lead lutetium oxide PbLu₂O₄ [Pnma] by r2SCAN -> formation energy -3.0 eV per atom
Pt-Ga compound Pt₃Ga [P4/mmm] by r2SCAN -> magnetic moment 0.0 μB per atom
hafnium osmium rhodium phosphide Hf₂OsRhP₂ [P2₁/m] by r2SCAN -> volume 15 Å³ per atom
Al(HF₂)F₂ [R3] by HSE06 -> theoretical band gap 10.1 eV
lanthanum manganese oxide LaMnO₄ [I4₁/amd] by PBE -> largest atomic moment 1.34 μB, magnetisation 0.00 T, lead of parallel spins over the best other order -11 meV per magnetic atom
NaRh₄SbAs₂ [P4/mmm] by r2SCAN -> volume 18 Å³ per atom
ThP [Fm-3m] by r2SCAN -> bulk modulus 117 GPa; vs experiment: bulk modulus 137 GPa
barium titanium molybdenum oxide Ba₂TiMoO₆ [P4/mmm] by r2SCAN -> volume 13 Å³ per atom